Simulation summary

Task: estimate the r2SCAN+rVV10 result for La<sub>3</sub>IrBiO (space group P2<sub>1</sub>/m).
Answer: interband ε2 (0.5 eV) 2.4, interband ε2 (0.75 eV) 11, interband ε2 (1 eV) 14, interband ε2 (1.25 eV) 10, interband ε2 (1.5 eV) 13 and interband ε2 (2 eV) 13

Task: estimate the r2SCAN meta-GGA result for Ta3Cu (space group Cmmm).
Answer: interband ε2 (3 eV) 13 and interband ε2 (5 eV) 13

Q: What does r2SCAN meta-GGA give for Sc4GaSnN2 (space group P-6m2)?
A: The interband ε2 (3 eV) is 10 and the interband ε2 (5 eV) is 8.9.

Task: estimate the r2SCAN meta-GGA result for Ca<sub>6</sub>Au<sub>5</sub>Zn (space group Immm).
Answer: interband ε2 (0.5 eV) 29, interband ε2 (0.75 eV) 8.8, interband ε2 (1 eV) 5.0, interband ε2 (1.25 eV) 3.8, interband ε2 (1.5 eV) 3.3 and interband ε2 (2 eV) 3.2

Task: estimate the r2SCAN meta-GGA result for HfCuZn<sub>4</sub> (space group P4/mmm).
Answer: interband ε2 (3 eV) 16 and interband ε2 (5 eV) 7.6

Q: What does r2SCAN meta-GGA give for LaLuNi<sub>2</sub>Al<sub>4</sub> (space group Amm2)?
A: The interband ε2 (3 eV) is 14 and the interband ε2 (5 eV) is 8.7.

Task: estimate the r2SCAN meta-GGA result for Ta<sub>4</sub>CTe<sub>5</sub> (space group C2/m).
Answer: interband ε2 (3 eV) 12 and interband ε2 (5 eV) 9.7

Q: What does r2SCAN meta-GGA give for La3Zn3Si2 (space group Cmcm)?
A: The interband ε2 (3 eV) is 11 and the interband ε2 (5 eV) is 8.5.

Q: What does r2SCAN meta-GGA give for BaGa2Sn4 (space group Cmmm)?
A: The interband ε2 (3 eV) is 13 and the interband ε2 (5 eV) is 4.5.

Q: What does r2SCAN meta-GGA give for Ba2Ca6Ir (space group Fm-3m)?
A: The interband ε2 (3 eV) is 4.2 and the interband ε2 (5 eV) is 2.9.

Q: What does r2SCAN meta-GGA give for Ir<sub>2</sub>CuSn (space group Fm-3m)?
A: The interband ε2 (3 eV) is 12 and the interband ε2 (5 eV) is 6.6.

Task: estimate the r2SCAN meta-GGA result for La2IrGa (space group P21/m).
Answer: interband ε2 (0.5 eV) 84, interband ε2 (0.75 eV) 63, interband ε2 (1 eV) 42, interband ε2 (1.25 eV) 30, interband ε2 (1.5 eV) 20 and interband ε2 (2 eV) 11

Q: What does r2SCAN meta-GGA give for Ti<sub>2</sub>V<sub>3</sub>Ni (space group R-3m)?
A: The interband ε2 (0.5 eV) is 94, the interband ε2 (0.75 eV) is 82, the interband ε2 (1 eV) is 51, the interband ε2 (1.25 eV) is 47, the interband ε2 (1.5 eV) is 41 and the interband ε2 (2 eV) is 28.

Task: estimate the r2SCAN meta-GGA result for AgGa4 (space group Cmcm).
Answer: interband ε2 (0.5 eV) 78, interband ε2 (0.75 eV) 76, interband ε2 (1 eV) 58, interband ε2 (1.25 eV) 43, interband ε2 (1.5 eV) 41 and interband ε2 (2 eV) 36

Q: What does r2SCAN meta-GGA give for NiZn<sub>2</sub> (space group P4/mmm)?
A: The interband ε2 (3 eV) is 12 and the interband ε2 (5 eV) is 5.5.

Q: What does r2SCAN meta-GGA give for V<sub>4</sub>Au<sub>2</sub>CN (space group P-3m1)?
A: The interband ε2 (3 eV) is 15 and the interband ε2 (5 eV) is 10.

Q: What does r2SCAN meta-GGA give for Y<sub>3</sub>In<sub>4</sub>Ge (space group I4/mcm)?
A: The interband ε2 (0.5 eV) is 97, the interband ε2 (0.75 eV) is 70, the interband ε2 (1 eV) is 40, the interband ε2 (1.25 eV) is 31, the interband ε2 (1.5 eV) is 23 and the interband ε2 (2 eV) is 18.

Task: estimate the r2SCAN meta-GGA result for LaPd6Cu6 (space group Immm).
Answer: interband ε2 (0.5 eV) 99, interband ε2 (0.75 eV) 44, interband ε2 (1 eV) 24, interband ε2 (1.25 eV) 24, interband ε2 (1.5 eV) 26 and interband ε2 (2 eV) 18

Q: What does r2SCAN meta-GGA give for MnPd<sub>2</sub>Cu (space group Fm-3m)?
A: The interband ε2 (3 eV) is 13 and the interband ε2 (5 eV) is 6.3.

Task: estimate the r2SCAN meta-GGA result for Ni<sub>2</sub>RhSb<sub>6</sub> (space group P-31m).
Answer: interband ε2 (3 eV) 19 and interband ε2 (5 eV) 6.7

Task: estimate the r2SCAN meta-GGA result for BiPd<sub>3</sub>O<sub>6</sub> (space group Cmmm).
Answer: interband ε2 (0.5 eV) 21, interband ε2 (0.75 eV) 14, interband ε2 (1 eV) 10, interband ε2 (1.25 eV) 5.1, interband ε2 (1.5 eV) 3.3 and interband ε2 (2 eV) 9.6

Q: What does r2SCAN+rVV10 give for In<sub>2</sub>Nb<sub>3</sub>S<sub>6</sub> (space group R32)?
A: The interband ε2 (3 eV) is 13 and the interband ε2 (5 eV) is 13.

Q: What does r2SCAN meta-GGA give for CuAu<sub>4</sub>Al (space group Cmmm)?
A: The interband ε2 (0.5 eV) is 69, the interband ε2 (0.75 eV) is 43, the interband ε2 (1 eV) is 22, the interband ε2 (1.25 eV) is 13, the interband ε2 (1.5 eV) is 11 and the interband ε2 (2 eV) is 5.6.

Q: What does r2SCAN meta-GGA give for TaIr (space group Pmma)?
A: The interband ε2 (3 eV) is 22 and the interband ε2 (5 eV) is 15.

Task: estimate the r2SCAN meta-GGA result for MgRu<sub>2</sub>Sn<sub>2</sub> (space group P4/mbm).
Answer: interband ε2 (0.5 eV) 24, interband ε2 (0.75 eV) 26, interband ε2 (1 eV) 24, interband ε2 (1.25 eV) 22, interband ε2 (1.5 eV) 19 and interband ε2 (2 eV) 14

Q: What does r2SCAN meta-GGA give for CaAu<sub>3</sub>Ge (space group P4/nmm)?
A: The interband ε2 (3 eV) is 7.1 and the interband ε2 (5 eV) is 5.5.

Task: estimate the r2SCAN meta-GGA result for YZn<sub>2</sub>Sn<sub>2</sub> (space group Cmcm).
Answer: interband ε2 (0.5 eV) 80, interband ε2 (0.75 eV) 54, interband ε2 (1 eV) 42, interband ε2 (1.25 eV) 43, interband ε2 (1.5 eV) 39 and interband ε2 (2 eV) 29

Q: What does r2SCAN meta-GGA give for Ni<sub>2</sub>PtCu<sub>2</sub>Ga<sub>2</sub> (space group C2/m)?
A: The interband ε2 (3 eV) is 11 and the interband ε2 (5 eV) is 8.4.

Task: estimate the r2SCAN meta-GGA result for YHf<sub>4</sub>S<sub>8</sub> (space group R-3m).
Answer: interband ε2 (3 eV) 11 and interband ε2 (5 eV) 3.9

Task: estimate the r2SCAN meta-GGA result for Zr<sub>2</sub>Fe<sub>3</sub>Cu (space group P6<sub>3</sub>/mmc).
Answer: interband ε2 (3 eV) 16 and interband ε2 (5 eV) 9.6

Q: What does r2SCAN meta-GGA give for Ba<sub>3</sub>Pd<sub>4</sub>Ge<sub>2</sub> (space group C2/m)?
A: The interband ε2 (0.5 eV) is 47, the interband ε2 (0.75 eV) is 26, the interband ε2 (1 eV) is 21, the interband ε2 (1.25 eV) is 23, the interband ε2 (1.5 eV) is 15 and the interband ε2 (2 eV) is 11.

Q: What does r2SCAN meta-GGA give for FeBe4Al (space group F-43m)?
A: The interband ε2 (0.5 eV) is 45, the interband ε2 (0.75 eV) is 26, the interband ε2 (1 eV) is 16, the interband ε2 (1.25 eV) is 14, the interband ε2 (1.5 eV) is 12 and the interband ε2 (2 eV) is 24.